Crystal; Space group; Case; Method; Median MFP of heat-carrying phonons [nm]; Median heat-carrier speed [km s⁻¹]; Median phonon lifetime (heat-carrying modes) [ps]
Ru2ZrSi; Fm-3m; at 300 K; DFT (r2SCAN); 22; 2.9; 8.8
BaSnS2; Pm; at 300 K; r2SCAN+rVV10; 17; 2.0; 8.9
Y2MnSe4; Fd-3m; at 600 K; r2SCAN+rVV10; 39; 2.0; 17
MgGaVO4; P4122; at 600 K; r2SCAN+U; 60; 4.3; 13
BaGa2As2; P21/c; at 600 K; r2SCAN+rVV10; 17; 2.1; 7.7
Y(CN2)F; Cmcm; at 300 K; DFT (r2SCAN); 18; 3.4; 4.9
Ba2Ni2ClF7; P21/m; at 300 K; r2SCAN+U; 15; 2.2; 6.2
cubic YOF; F-43m; at 300 K; DFT (r2SCAN); 22; 3.8; 5.8